First-principles data

crystal; case; method; TS distance between the two Si atoms that become bonded [Å]; transition-state interatomic distance of the Cl–Si bond made in the reaction [Å]; R(Si-Cl) in the transition-state geometry, bond broken [Å]; lower bound on the TS imaginary frequency [cm^-1]
clean Si(001)-2×1; "reaction SiHCl3(g) → SiHCl2* + Cl* (dissociative adsorption; the two halves go to the two atoms of one dimer) at whichever two nearby dimer atoms give the lowest path (bare Si and bare Si), 2.36 nm² cell"; r2SCAN+rVV10; 3.04; 2.39; 2.16; 88